First-principles data

silicon carbide [No. 216], under uniaxial strain perpendicular to (110), in-plane lattice parameters fixed by PBEsol (remark: not checked against measurements) → ideal strength with lateral strains fixed at zero (first peak in true stress) 55.7 GPa, engineering tensile strain at peak stress 27 %
titanium aluminide [No. 123], L1_0 structure, uniaxial strain normal to (110), lateral lattice fixed by PBEsol (remark: not checked against measurements; in r2SCAN an instability sets in before the peak) → ideal strength with lateral strains fixed at zero (first peak in true stress) 20.3 GPa, engineering tensile strain at peak stress 24 %